Formula	System	Functional	Remark	Ionisation energy (vertical) [eV]
gaseous IrF2Cl2	name: dichlorodifluoroiridium	ωB97M-V//ωB97X-D3(BJ)	not checked against measurements; spin-contaminated	11.43